Computed values

amorphous In-Ga mixed oxide with a molar In-to-Ga ratio of 1:1, O atom (of a hydroxyl; neighbours Ga at 1.92 Å (which has 4 O), In at 2.17 Å (5 O); H at 0.974 Å; 0.97 Å from the defect) at interstitial H (charge -1; as a hydroxyl; nearest metals Ga at 2.4 Å, In at 2.7 Å, In at 2.8 Å, Ga at 3.0 Å and Ga at 3.1 Å) by r2SCAN ΔSCF (remark: a learned potential made the glass; it may ionize in a larger cell; metals trap two of the electrons, and in HSE06 such forms are almost never as stable as charge +1; without the cell's charged background, about 0.2 eV higher per unit of positive charge) => O 1s core-level binding energy shift relative to the O average in the defect-free film 1.68 eV
rutile GeO2 (P42/mnm), Sr on Ge's site by DD-RSH-CAM (remark: a further charge may be stable) => most positive thermodynamically stable charge state 0.00 e, lower end of the stable charge-state range -2 e
PFO adsorbed on Rh(100) by rev-vdW-DF2 (remark: this method missed its lab check) => E$_f$ (vs. H$_2$O(g), PH$_3$(g), HF(g), H$_2$(g)) -2.94 eV
monolayer MoS$_2$, recoil ejection of Mo from the surface, primary knock-on atom Mo, 1.56 Å deeper than the outermost atom, 6 Mo–S bonds to the slab, directed along the normal toward vacuum, 1.40 nm² cell, 0 K by DFT (r2SCAN) (remark: not checked against measurements) => rigid dissociation energy for loss of neutral Mo (no atoms relaxed) 13.70 eV
θ-TaN(0001) with Ta as the outermost layer, clean, etch step CH3Cl(g) → CH3 (on 3 Ta) + Cl (on 3 Ta) (CH3Cl breaking its C-Cl bond), simulation cell with a 0.89 nm² cross-section parallel to the surface by rev-vdW-DF2//r2SCAN+rVV10 (remark: not checked against measurements; its electronic state is in doubt; the surface is metastable, as it has a lower form) => activation energy from the adsorbed state 0.02 eV, E$_{TS}$ relative to the separated reactants -0.93 eV, E$_a$,rev 3.25 eV
bare α-Al2O3(0001), etch step CF3I(g) → CF3 (on 1 O) + I (on 1 Al), with the surface's O-Al and O-Al formed (CF3I breaking its C-I bond), 1.37 nm² cell by r2SCAN+rVV10 => pre-reaction highest occupied energy level of the slab with respect to vacuum -6.70 eV, pre-reaction lowest unoccupied energy level of the slab with respect to vacuum -1.34 eV, change Δp in the outward component of the cell's electric dipole moment from the starting surface to the final state with products adsorbed -0.91 e Å
2H polytype of MoSe$_2$ (P63/mmc) with tantalum replacing 12.5% of the molybdenum (2.0×10²¹ dopant atoms per cm³), layered bulk, periodic dopants (q = 0), undoped r2SCAN+rVV10 cell, w/o SOC by HSE06 on r2SCAN+rVV10 geometries (remark: not checked against measurements; unreliable, as the coarse k-mesh may polarize the carriers falsely) => minority-minus-majority spin splitting of the valence band maximum (VBM) 0.148 eV, energy of the minority-spin conduction band edge relative to the majority-spin edge 0.022 eV
one niobium atom on an unsupported, defect-free monolayer of 1T-SnS$_2$ by rev-vdW-DF2 on r2SCAN+rVV10 geometries (remark: not checked against measurements; may not be converged; assumes that the spin changes freely; a lower state that displaces an atom of the sheet isn't counted) => energy barrier for passing through the monolayer from its lowest-energy site 1.33 eV
otherwise H-saturated Si(001)(2×1) containing rebonded SB steps, reaction SiH3Cl(g) → SiH2Cl* + H* (dissociative adsorption) at the two atoms of the upper terrace's last dimer (bare Si and bare Si), cell cross-section 4.73 nm² parallel to the surface by transition-state theory on HSE06-D3(BJ)//r2SCAN+rVV10 (remark: r2SCAN+rVV10 missed its lab check on barriers) => log10 r (r in s⁻¹ per free site), from the gas phase at 1 Torr and 400 °C 2.4, log10 r (r in s⁻¹ per free site), from the gas phase at 1 Torr and 600 °C 2.3, log10 r (r in s⁻¹ per free site), from the gas phase at 1 Torr and 800 °C 2.3, log10 r (r in s⁻¹ per free site), from the gas phase at 1 Torr and 1000 °C 2.3, log10 of the rate coefficient in s⁻¹ for crossing the barrier out of the adsorbed state at 400 °C 9.1, log10 of the rate coefficient in s⁻¹ for crossing the barrier out of the adsorbed state at 600 °C 9.5
the reaction Mo(N(CH3)2)4* → Mo(CH3NCH2)(N(CH3)2)3* + H* on Si-terminated tetragonal MoSi2(112) precovered with 4.8 CH3 per nm², 1.65 nm² cell by RPBE//rev-vdW-DF2 (remark: the barrier may be too high, as the path starts above the reactants' lowest state; the clean surface was searched harder than the layer; it binds differently on the clean surface) => ΔE$_{TS}$ relative to the clean surface (gas-phase reference for both) 3.14 eV
La on Ta's site in a stack of amorphous Ta2O5 between TiN(001) electrodes with 5.2 more O per nm², 2.9 Å from the electrode's outer plane at interface 1, at a site bonded to 1 N + 6 O, 8.6×10¹³ per cm² by DFT (PBEsol) (remark: one site in one model; includes a wider rearrangement of the stack; not checked against measurements) => formation energy at the electrode's Fermi level (against double hcp La and bcc Ta) -1.34 eV
baddeleyite-type hafnium dioxide, tantalum-lanthanum pair (TaHf–LaHf), most stable geometry for each charge state by hybrid DFT (HSE06) (remark: not checked against measurements) => relaxation volume at charge +1, Fermi level at the top of the valence band 11.1 Å³, Ω$_{rel}$ for q = +1 with E$_F$ at the conduction-band minimum 11.2 Å³
amorphous multicomponent oxide with In, Ga and Zn cations in a mole ratio of 3:2:1, Ga atom (bonded to 5 O at 1.85 to 2.04 Å), quenched structure 3, no defects by DFT (r2SCAN) (remark: such values missed their lab check; a learned potential made the glass) => ⁷¹Ga quadrupolar coupling constant C_Q 9.9 MHz, η$_Q$ 0.54
NH$_3$ adsorbed on F-precovered Ir(211) with 14.6 F atoms per nm², 1.09 nm² of surface per periodic cell by r2SCAN+rVV10//rev-vdW-DF2 (remark: the same calculation in rev-vdW-DF2 missed its lab check on clean surfaces; the layer has a lower arrangement that the search missed) => adsorption energy E$_{ads}$ (negative = bound) -2.69 eV
clean monoclinic ZrO$_2$($\bar{1}$11) surface, surface O atom (bonded to 2 Zr, and to Ti of the adsorbate; 0.1 Å above the adsorbate-free surface's top heavy atom) beside reacted Ti(OiPr)4 (split into C9H21O3Ti (on O and Zr) and C3H7O (on Zr)), areal coverage of 0.56 per square nanometer by r2SCAN on r2SCAN+rVV10 geometries (remark: other products may be lower) => ground-state Bader charge of O -1.21 e, Bader charge of O with the core hole (hole charge included) -0.77 e
gaseous RuH(CO), name: carbonylhydridoruthenium by r2SCAN-D4//ωB97X-D3(BJ) (remark: not checked against measurements; a ground state's spin is unsure; this method's vertical and adiabatic electronic energies are in an impossible order, so at least one is poor) => adiabatic electron affinity EA_ad 0.68 eV
a Ga dangling bond (backed by two As and one O) with added OH near the interface of Al2O3 on cation-terminated In0.5Ga0.5As(001), 0.3 Å into the In0.5Ga0.5As from interface 2, the lower cation-terminated (001) face of In0.5Ga0.5As against Al2O3 by hybrid DFT (HSE06) (remark: one site in one model; shallow levels aren't counted; a lower structure may be missing; the passivant also bonds to other atoms) => charge state stable throughout the band gap of In$_{0.5}$Ga$_{0.5}$As 0.00 e
Cl loss from adsorbed RhCl$_2$ to give RhCl* and Cl* on the Al/Rh termination of RhAl(110) after preadsorption of 7.9 CH/nm², 1.01 nm² of surface per periodic cell by optB88-vdW//rev-vdW-DF2 (remark: this method puts whole depositions too far uphill; the surface itself rearranges; the search may have missed a lower arrangement of the layer) => reaction energy with each species adsorbed separately 0.26 eV
ordered Hf$_{0.5}$Zr$_{0.5}$O$_2$ (Pc, No. 7), titanium-aluminum pair (TiHf–AlHf), polar orthorhombic phase, Hf and Zr in alternate (001) planes, charge -2, spin 1/2, about C1 symmetry, nucleus: Ti with 6 O at 1.98 to 2.19 Å, part of the defect and with the most spin by PBEsol on HSE06 geometries (remark: transition-metal guests' couplings missed their lab check; much of the isotropic part may be the PAW potential's error; the orbital term is left out, and may be large) => ⁴⁷Ti Fermi contact term a$_{iso}$ 30.0 MHz
Hf (hafnium metal) (P6$_3$/mmc, No. 194), carbon interstitial defect (C$_{i}$), P_CH$_4$ = P_H$_2$ = 1 bar, solid solution only, compounds not considered by r2SCAN+rVV10 on rescaled r2SCAN geometries (remark: the same calculation in r2SCAN missed its lab check on heats of solution; beyond the dilute limit, so only a formal value) => log₁₀ solubility of C (C/host atomic ratio) at 100 °C 23.1, log₁₀ solubility of C (C/host atomic ratio) at 400 °C 15.1, log₁₀ solubility of C (C/host atomic ratio) at 800 °C 11.7
bixbyite indium sesquioxide (Ia$\bar{3}$, No. 206), hydrogen-carbon pair (H$_{i}$–C$_{O}$), spin-polarized, total moment 1 μB at charge state 0 and 0 μB at charge state -1 by HISS (remark: one charge is never the lowest (negative U); the carrier changes its orbital on the way; such barriers missed their lab check, and real ones can be far lower) => classical barrier to electron trapping by the defect in charge state 0, from configuration-coordinate curves 0.07 eV, Marcus barrier height for electron trapping at the defect with charge 0 0.03 eV
H$_3$PO$_4$ attack on the phosphosilicate glass (PSG) model cluster PO(OH)$_2$-OPO(OH)$_2$ in water with rupture of the P–O bond, 3 extra explicit H2O, [etchant] = 1 M, associative alternative to the lowest pathway found by ωB97M-V/C-PCM//B3LYP-D4 (remark: this method missed its lab check) => overall free-energy barrier ΔG‡ (25 °C, largest climb from the reactants or any earlier minimum) 107.6 kJ/mol
ordered Ga$_{0.5}$Al$_{0.5}$Sb (P$\bar{4}$m2, No. 115), manganese interstitial defect (Mn$_{i}$), alloy with an ordered atomic arrangement by DD-RSH-CAM (remark: a lower state may be missing; a further charge may be stable; this method missed its lab check) => most positive thermodynamically stable charge state 2 e, lower end of the stable charge-state range 0.00 e
unsaturated bond on a Ge atom bonded to three other Ge atoms, close to the interface of GeO$_2$ on Ge(111), 0.9 Å into the Ge from interface 2, total charge 0, reaction: Ge• + H2 → Ge-H + H by r2SCAN + transition-state theory with a kT/h prefactor (remark: one path at one site in one model; the released atom ends up bonded, not free; not checked against measurements) => common logarithm of the forward rate coefficient in s⁻¹, with zero-point correction, at 125 °C -2.8, common logarithm of the forward rate coefficient in s⁻¹, with zero-point correction, at 400 °C 3.8, base-10 logarithm of the reverse rate constant (s⁻¹) including zero-point energy at 125 °C 5.6, base-10 logarithm of the reverse rate constant (s⁻¹) including zero-point energy at 400 °C 8.8
[Zr(C$_6$H$_{12}$NO$_3$)(OH)(H$_2$O)](aq), distorted octahedral, singlet, ligand bound by 3 alcohol O and 1 amine N; ligand, in any protonation state: triethanolamine by ωB97M-V/SMD//B3LYP-D4 with no outer waters => IAO charge on Zr 1.68 e, intrinsic atomic orbital charge on the triethanolamine ligand -1.36 e, IAO fragment charge of the hydroxido ligand -0.47 e, OH2 ligand group charge from intrinsic atomic orbital analysis 0.15 e, IAO charge on the most positive H 0.433 e
F at the coincidence interface of Ru(0001) with β-Si3N4(0001), one solute atom per 1.58 nm², matched at 25:3 surface cells, rotated by 30°, Si3N4 strained by 2.6% and 2.6% by RPBE (remark: the same calculation in r2SCAN missed its lab check; an idealized interface, with no sites tried inside the Si3N4; the fracture surfaces are metastable; includes a transfer of charge that parted faces wouldn't have) => effect of solute on work of separation, per solute atom, Rice-Wang (positive = cohesion-enhancing, negative = embrittling), Si$_3$N$_4$-side fracture surface carrying the solute -2.43 eV
interstitial F in amorphous In-Ga-Zn oxide (In:Ga:Zn = 2:1:3), at a site where it rests at charge -1 as a fluoride ion, with F bonded to Zn at 2.06 Å, Zn at 2.06 Å, Fermi level at the conduction band minimum, against ½F2 by HSE06 (relaxed in HSE06) (remark: a learned potential made the glass; not checked against measurements; one site in one model; includes a lasting rearrangement of the glass) => ΔE$_f$ (charge -1) -3.05 eV
zinc-blende aluminium arsenide (F$\bar{4}$3m, No. 216), hydrogen-vacancy pair (H$_{i}$–V$_{Al}$), most stable geometry for each charge state by hybrid DFT (HSE06) (remark: not checked against measurements) => (-1/-2) charge transition level above the VBM at -1.5% hydrostatic volume change 1.017 eV, (-1/-2) charge transition level above the VBM at +1.5% hydrostatic volume change 1.044 eV, thermodynamic transition level -1/-2 above the valence band edge for +2% biaxial strain on (001), in the most stable defect orientation 0.963 eV, ε(-1/-2) − E$_{VBM}$ for the lowest-energy orientation under [110] uniaxial stress at -1% strain 0.980 eV, ε(-1/-2) − E$_{VBM}$ for the lowest-energy orientation under [110] uniaxial stress at +1% strain 1.021 eV
amorphous multicomponent oxide with In, Ga and Zn cations in a mole ratio of 1:3:6, O atom (bonded to 1 Ga and 3 Zn; to 1 Ga and 2 Zn without the defect; 2.46 Å from the defect) at interstitial H (charge -1; as H on metal; nearest metals Zn at 1.7 Å, Ga at 1.7 Å, Zn at 2.5 Å, Zn at 2.9 Å and Zn at 3.1 Å) by HSE06 on r2SCAN geometries (remark: such values missed their lab check; a learned potential made the glass; usually not the lowest form at this charge) => ¹⁷O quadrupolar coupling constant C_Q 3.04 MHz
wurtzite GaN (P63mc), B on Ga's site next to Ca on Ga's site, net spin 1 μB at charge 0 and 0 μB at charge -1 by HISS (remark: such barriers missed their lab check, and real ones can be far lower) => classical barrier to electron trapping by the defect in charge state 0, from configuration-coordinate curves 1.00 eV, Marcus barrier height for electron trapping at the defect with charge 0 0.88 eV, classical h⁺ capture barrier (CCD curve crossing, q$_{initial}$ = -1) 0.19 eV, Marcus barrier for valence-band hole capture by the -1 charge state 0.15 eV
Mg cluster with 6 atoms on Ag(111), most stable structure located, not reacted with the substrate by r2SCAN+rVV10 (remark: this method missed its lab check) => E$_b$/n relative to isolated adatoms (positive = attractive) 0.22 eV, energy required to detach a single atom from the cluster onto the bare surface as an isolated adatom 0.39 eV, formation energy per atom with respect to bulk metal 0.06 eV, binding energy per atom relative to free atoms (positive = bound) 1.75 eV, E_4 + E_2 − E$_N$ (adsorbed clusters, N the total number of atoms) 0.67 eV, E_3 + E_3 − E$_N$ (adsorbed clusters, N the total number of atoms) 0.48 eV
initially bare tetragonal SrTiO3(001), SrO-ended, after replacing 2.5 O per nm² by S, reaction O(surface) + H2S(g) → S(surface) + H2O(g), simulation cell with a 1.21 nm² cross-section parallel to the surface by RPA@PBEsol//r2SCAN+rVV10 (remark: not checked against measurements) => integral reaction energy at this coverage, averaged from zero coverage -1.14 eV